harmonic transition-state theory on optB88-vdW//rev-vdW-DF2 run on reaction Ir(C2H4)2(Cp)* → Ir(C2H4)2* + (Cp)* on Ir(111) precovered with 1.2 (Cp) per nm², in-plane cell area 1.61 nm² (remark: the same calculation in rev-vdW-DF2 missed its lab check on clean surfaces' barriers; DFT didn't follow the whole path; may be too fast, as any rise to the separated fragments isn't counted) finished: log₁₀ of the forward rate constant kf (s⁻¹) at 200 °C = 1.6, log₁₀ of the forward rate constant kf (s⁻¹) at 300 °C = 3.4, log₁₀ of the forward rate constant kf (s⁻¹) at 400 °C = 4.7
harmonic transition-state theory on rev-vdW-DF2 run on reaction Cu(dmap)2* → Cu(dmap)* + dmap* on Al-terminated θ-CuAl2(001) precovered with 16.4 H per nm², 1.83 nm² cell, dmap: 1-dimethylamino-2-propoxide (remark: this method missed its lab check on clean surfaces' barriers; the surface itself rearranges; a bond is so stretched that an adsorbate may be little more than its pieces; the layer rearranges into a higher form than its reference, and a lower one may exist; an adsorbed state may be short-lived; it may split as it lands; may include a further rebuilding of the surface; may be too fast, as any rise to the separated fragments isn't counted) finished: log₁₀ of the forward rate constant kf (s⁻¹) at 200 °C = 11.9, log₁₀ of the forward rate constant kf (s⁻¹) at 300 °C = 12.1, log₁₀ of the forward rate constant kf (s⁻¹) at 400 °C = 12.2
harmonic transition-state theory on optB88-vdW//rev-vdW-DF2 run on elementary step NHN* + * → NH* + N* on Rh(100) (remark: the same calculation in rev-vdW-DF2 missed its lab check on barriers) finished: log₁₀ of the forward rate constant kf (s⁻¹) at 200 °C = 5.3, log₁₀ of the forward rate constant kf (s⁻¹) at 300 °C = 6.7, log₁₀ of the forward rate constant kf (s⁻¹) at 400 °C = 7.7, common logarithm of the rate constant of the back reaction in s⁻¹ per site, at 300 °C and unit coverages = -2.2
harmonic transition-state theory on RPBE//rev-vdW-DF2 run on reaction Mo((CH3)3CN)2(N(CH3)2)2* → Mo((CH3)3CN)2(CH3NCH2)(N(CH3)2)* + H* on Si-terminated tetragonal MoSi2(112) precovered with 19.4 Mo per nm², in-plane cell area 1.65 nm² (remark: an adsorbed state may be short-lived; only an estimate, as no saddle converged; may be too fast, as any rise to the separated fragments isn't counted) finished: log₁₀ of the forward rate constant kf (s⁻¹) at 200 °C = 10.2, log₁₀ of the forward rate constant kf (s⁻¹) at 300 °C = 10.7, log₁₀ of the forward rate constant kf (s⁻¹) at 400 °C = 11.1
harmonic transition-state theory on r2SCAN+rVV10//rev-vdW-DF2 run on reaction AlH3(N(CH3)3)* → AlH2(N(CH3)3)* + H* on Al/Sc-terminated Al3Sc(111) precovered with 3.4 N(CH3)2 per nm², in-plane cell area 1.16 nm² (remark: the same calculation in rev-vdW-DF2 missed its lab check on clean surfaces' barriers; the layer rearranges into a higher form than its reference, and a lower one may exist; an adsorbed state may be short-lived; may be too fast, as any rise to the separated fragments isn't counted) finished: log₁₀ of the forward rate constant kf (s⁻¹) at 200 °C = 12.5, log₁₀ of the forward rate constant kf (s⁻¹) at 300 °C = 12.6, log₁₀ of the forward rate constant kf (s⁻¹) at 400 °C = 12.7
harmonic transition-state theory on RPBE//rev-vdW-DF2 run on the reaction CH3NC(CH3)NCH* + O* → CH3NC(CH3)NC* + OH* on Co(0001) finished: lg(kf/s⁻¹) at 200 °C, site-normalised, unit coverages = 0.4, lg(kf/s⁻¹) at 300 °C, site-normalised, unit coverages = 2.6, lg(kf/s⁻¹) at 400 °C, site-normalised, unit coverages = 4.2, common logarithm of the rate constant of the back reaction in s⁻¹ per site, at 300 °C and unit coverages = 1.2
harmonic transition-state theory on rev-vdW-DF2 run on surface reaction TiBr₄* + SiI₃* → TiBr₃* + SiBrI₃* on the Si-terminated C49-TiSi₂(021) surface (axes a < c < b) (remark: this method missed its lab check on barriers; an adsorbed state has a lower form, perhaps behind a barrier; the surface itself rearranges; an adsorbate has partly split; close to its periodic image, so may depend on the cell's size; only an estimate, as no saddle converged; further bonds break past the saddle) finished: lg(kf/s⁻¹) at 200 °C, site-normalised, unit coverages = 4.6, lg(kf/s⁻¹) at 300 °C, site-normalised, unit coverages = 5.9, lg(kf/s⁻¹) at 400 °C, site-normalised, unit coverages = 6.8
harmonic transition-state theory on RPBE//rev-vdW-DF2 run on the reaction SiH3SiH* → SiH3* + SiH* on Si/Ti-terminated Ti5Si3(0001) (remark: the program warned about an electronic state; an earlier saddle may be higher) finished: log₁₀ of the forward rate constant kf (s⁻¹) at 200 °C = 7.9, log₁₀ of the forward rate constant kf (s⁻¹) at 300 °C = 8.6, log₁₀ of the forward rate constant kf (s⁻¹) at 400 °C = 9.2, common logarithm of the rate constant of the back reaction in s⁻¹ per site, at 300 °C and unit coverages = 1.1
harmonic transition-state theory on rev-vdW-DF2 run on CC(O)CHC(CF)O* dissociating to CC(O)CHC(C)O* + F* on Al/Cu-terminated η2-CuAl(001) (b < c < a) (remark: this method missed its lab check on barriers; the surface itself rearranges) finished: log₁₀ of the forward rate constant kf (s⁻¹) at 200 °C = 12.2, log₁₀ of the forward rate constant kf (s⁻¹) at 300 °C = 12.4, log₁₀ of the forward rate constant kf (s⁻¹) at 400 °C = 12.6, common logarithm of the rate constant of the back reaction in s⁻¹ per site, at 300 °C and unit coverages = -6.8
harmonic transition-state theory on r2SCAN+rVV10//rev-vdW-DF2 run on the reaction CH4* → CH3* + H* on Al-terminated γ-TiAl(110) precovered with 4.4 Al(CH3) per nm², 1.37 nm² cell (remark: the same calculation in rev-vdW-DF2 missed its lab check on clean surfaces' barriers; the slab's lower magnetic state isn't used) finished: log₁₀ of the forward rate constant kf (s⁻¹) at 200 °C = -7.8, log₁₀ of the forward rate constant kf (s⁻¹) at 300 °C = -4.7, log₁₀ of the forward rate constant kf (s⁻¹) at 400 °C = -2.4, common logarithm of the rate constant of the back reaction in s⁻¹ per site, at 300 °C and unit coverages = 2.5, log10 of the probability of reaction per impinging gas molecule at 300 °C, provided the layer does not block it = -16.4
harmonic transition-state theory on optB88-vdW//rev-vdW-DF2 run on Ta(CH₃)(NH)Cl(ads) → Ta(CH₃)(NH)(ads) + Cl(ads) on ε-TaN(101̄1) (N termination) (remark: the same calculation in rev-vdW-DF2 missed its lab check on barriers; an earlier saddle may be higher) finished: log₁₀ of the forward rate constant kf (s⁻¹) at 200 °C = 3.8, log₁₀ of the forward rate constant kf (s⁻¹) at 300 °C = 5.4, log₁₀ of the forward rate constant kf (s⁻¹) at 400 °C = 6.6, common logarithm of the rate constant of the back reaction in s⁻¹ per site, at 300 °C and unit coverages = 6.6
harmonic transition-state theory on r2SCAN+rVV10//rev-vdW-DF2 run on the reaction WOF4* → WOF3* + F* on Si-terminated tetragonal WSi2(112) precovered with 14.5 F per nm², 1.24 nm² cell (remark: the same calculation in rev-vdW-DF2 missed its lab check on clean surfaces' barriers; the surface itself rearranges; the layer has a lower arrangement that the search missed; the layer rearranges into a higher form than its reference, and a lower one may exist; may include a further rebuilding of the surface; may be too fast, as any rise to the separated fragments isn't counted) finished: log₁₀ of the forward rate constant kf (s⁻¹) at 200 °C = -10.0, log₁₀ of the forward rate constant kf (s⁻¹) at 300 °C = -6.2, log₁₀ of the forward rate constant kf (s⁻¹) at 400 °C = -3.5
harmonic transition-state theory on r2SCAN+rVV10//rev-vdW-DF2 run on elementary step *SiClCH₂CHCH₂ → *SiCH₂CHCH₂ + *Cl on the Ni/Si-terminated (010) facet of NiSi in the cell setting with b < a < c (remark: the same calculation in rev-vdW-DF2 missed its lab check on barriers) finished: log₁₀ of the forward rate constant kf (s⁻¹) at 200 °C = 9.3, log₁₀ of the forward rate constant kf (s⁻¹) at 300 °C = 9.9, log₁₀ of the forward rate constant kf (s⁻¹) at 400 °C = 10.3, common logarithm of the rate constant of the back reaction in s⁻¹ per site, at 300 °C and unit coverages = 9.7
harmonic transition-state theory on optB88-vdW//rev-vdW-DF2 run on reaction MoH2Cp2* → MoHCp2* + H* on Mo(110) (remark: the same calculation in rev-vdW-DF2 missed its lab check on barriers; an adsorbate's ring lies on the surface, and has nearly left its metal; it probably has a faster way to split) finished: log₁₀ of the forward rate constant kf (s⁻¹) at 200 °C = 12.0, log₁₀ of the forward rate constant kf (s⁻¹) at 300 °C = 12.2, log₁₀ of the forward rate constant kf (s⁻¹) at 400 °C = 12.4, common logarithm of the rate constant of the back reaction in s⁻¹ per site, at 300 °C and unit coverages = 10.3
harmonic transition-state theory on rev-vdW-DF2 run on the reaction MoBr* → Mo* + Br* on Si-terminated Mo3Si(110) precovered with 14.8 Si per nm², 1.35 nm² cell (remark: this method missed its lab check on clean surfaces' barriers; the surface itself rearranges; the layer has a lower arrangement that the search missed; the layer rearranges into a higher form than its reference, and a lower one may exist) finished: log₁₀ of the forward rate constant kf (s⁻¹) at 200 °C = 3.9, log₁₀ of the forward rate constant kf (s⁻¹) at 300 °C = 5.3, log₁₀ of the forward rate constant kf (s⁻¹) at 400 °C = 6.3, common logarithm of the rate constant of the back reaction in s⁻¹ per site, at 300 °C and unit coverages = 12.7
harmonic transition-state theory on RPBE//rev-vdW-DF2 run on the reaction Ni(CH2CHCH2)2* → Ni(CH2CHCH2)(CH2CHCH)* + H* on Al/Ni-terminated NiAl(110) precovered with 22.4 Ni per nm², 0.94 nm² cell (remark: the surface itself rearranges; the layer rearranges into a higher form than its reference, and a lower one may exist; an adsorbed state may be short-lived; may be too fast, as any rise to the separated fragments isn't counted) finished: log₁₀ of the forward rate constant kf (s⁻¹) at 200 °C = -1.1, log₁₀ of the forward rate constant kf (s⁻¹) at 300 °C = 1.2, log₁₀ of the forward rate constant kf (s⁻¹) at 400 °C = 2.8
harmonic transition-state theory on r2SCAN+rVV10//rev-vdW-DF2 run on reaction HfBr4* + Si* → HfBr3* + SiBr* on Si-terminated HfSi(210) (axes b < c < a) (remark: the same calculation in rev-vdW-DF2 missed its lab check on barriers) finished: lg(kf/s⁻¹) at 200 °C, site-normalised, unit coverages = -2.7, lg(kf/s⁻¹) at 300 °C, site-normalised, unit coverages = 0.0, lg(kf/s⁻¹) at 400 °C, site-normalised, unit coverages = 1.8, common logarithm of the rate constant of the back reaction in s⁻¹ per site, at 300 °C and unit coverages = 3.8
harmonic transition-state theory on RPBE//rev-vdW-DF2 run on the reaction MoO2Cl2* + SiI3* → MoO2Cl* + SiClI3* on Si-terminated Mo5Si3(110) (remark: close to its periodic image, so may depend on the cell's size; the barrier may be far too high, as the top wasn't joined to the reactant; no saddle, as the path falls straight to the products) finished: lg(kf/s⁻¹) at 200 °C, site-normalised, unit coverages = 13.0, lg(kf/s⁻¹) at 300 °C, site-normalised, unit coverages = 13.1, lg(kf/s⁻¹) at 400 °C, site-normalised, unit coverages = 13.1, common logarithm of the rate constant of the back reaction in s⁻¹ per site, at 300 °C and unit coverages = 6.4
harmonic transition-state theory on rev-vdW-DF2 run on the reaction AlH3(N(CH3)3)* → AlH3* + N(CH3)3* on Al/Ir-terminated IrAl(110) precovered with 2.9 PF3 per nm², 1.02 nm² cell (remark: this method missed its lab check on clean surfaces' barriers; a bond is so stretched that an adsorbate may be little more than its pieces; it may split as it lands; only an estimate, as no saddle converged; may be too fast, as any rise to the separated fragments isn't counted) finished: log₁₀ of the forward rate constant kf (s⁻¹) at 200 °C = 3.4, log₁₀ of the forward rate constant kf (s⁻¹) at 300 °C = 5.1, log₁₀ of the forward rate constant kf (s⁻¹) at 400 °C = 6.3
harmonic transition-state theory on RPBE//rev-vdW-DF2 run on reaction ZrCpCl* → Zr(Cp)* + Cl* on Si-terminated ZrSi2(021) (axes c < a < b) finished: log₁₀ of the forward rate constant kf (s⁻¹) at 200 °C = 8.0, log₁₀ of the forward rate constant kf (s⁻¹) at 300 °C = 8.9, log₁₀ of the forward rate constant kf (s⁻¹) at 400 °C = 9.5, common logarithm of the rate constant of the back reaction in s⁻¹ per site, at 300 °C and unit coverages = 6.5
harmonic transition-state theory on RPBE//rev-vdW-DF2 run on reaction Ni(CH2CHCH2)(Cp)* + H* → Ni(CH2CHCH2)* + CpH* on Ni-terminated δ-Ni2Si(100) (axes b < a < c) precovered with 7.6 H per nm², in-plane cell area 1.05 nm² (remark: the layer rearranges into a higher form than its reference, and a lower one may exist; an adsorbate's ring lies on the surface, and has nearly left its metal; the barrier may be too low, as DFT didn't follow the whole path; DFT didn't follow the whole path; may be too fast, as any rise to the separated fragments isn't counted) finished: lg(kf/s⁻¹) at 200 °C, site-normalised, unit coverages = 7.3, lg(kf/s⁻¹) at 300 °C, site-normalised, unit coverages = 8.2, lg(kf/s⁻¹) at 400 °C, site-normalised, unit coverages = 8.9
harmonic transition-state theory on r2SCAN+rVV10//rev-vdW-DF2 run on CH₃CCHCCH₂* → CH₃CCHCCH* + H* on the Al-terminated Ni₂Al₃(101̄1) surface (remark: the same calculation in rev-vdW-DF2 missed its lab check on barriers) finished: log₁₀ of the forward rate constant kf (s⁻¹) at 200 °C = 2.9, log₁₀ of the forward rate constant kf (s⁻¹) at 300 °C = 4.7, log₁₀ of the forward rate constant kf (s⁻¹) at 400 °C = 6.1, common logarithm of the rate constant of the back reaction in s⁻¹ per site, at 300 °C and unit coverages = 2.6
harmonic transition-state theory on rev-vdW-DF2 run on reaction SiClN(C(CH3)(NCH3))(CH3)* → Me-amd* + SiCl* on Sc/Si-terminated ScSi(010) (axes c < a < b), Me-amd: N,N'-dimethylacetamidinate (remark: this method missed its lab check on barriers; the barrier may be far too high, as the path may not begin at the reactant's lowest pose) finished: log₁₀ of the forward rate constant kf (s⁻¹) at 200 °C = 6.6, log₁₀ of the forward rate constant kf (s⁻¹) at 300 °C = 7.8, log₁₀ of the forward rate constant kf (s⁻¹) at 400 °C = 8.6
harmonic transition-state theory on rev-vdW-DF2 run on the reaction ZrCl4* + Al* → ZrCl3* + AlCl* on Al-terminated D023-ZrAl3(110) (remark: this method missed its lab check on barriers; the saddle is only one stage's, and another may be higher; the barrier may be too low, as DFT didn't follow the whole path; DFT didn't follow the whole path) finished: lg(kf/s⁻¹) at 200 °C, site-normalised, unit coverages = 1.3, lg(kf/s⁻¹) at 300 °C, site-normalised, unit coverages = 3.3, lg(kf/s⁻¹) at 400 °C, site-normalised, unit coverages = 4.7, common logarithm of the rate constant of the back reaction in s⁻¹ per site, at 300 °C and unit coverages = 9.4